Within r²SCAN molecular dynamics, the recoil ejection of Br from the surface of rearranged form of amorphous InGaZnO4 with OH, then modified (OH replaced by Br: 0.9 per nm²) (kick along the outward normal to the Br atom, which has 1 Br-In bond to the surface and is outermost, 1.16 nm² cell at 0 K, one trajectory after a recoil of 4.526 eV) (remark: a learned potential made the glass) is found to have an out-of-plane kinetic energy of the bromine atom at 16.3 fs of 4.02 eV, an out-of-plane kinetic energy of the bromine atom at 32.8 fs of 3.28 eV, an out-of-plane kinetic energy of the bromine atom at 52.3 fs of 2.57 eV, an out-of-plane kinetic energy of the bromine atom at 73.3 fs of 2.02 eV, an out-of-plane kinetic energy of the bromine atom at 97.3 fs of 1.61 eV and an out-of-plane kinetic energy of the bromine atom at 122.8 fs of 1.36 eV.